Na₃HfNbSi₃O₁₂ (Cc); r2SCAN, static, by perturbation theory; largest static d for like polarisations 1.34 pm/V; powder-averaged static d 0.755 pm/V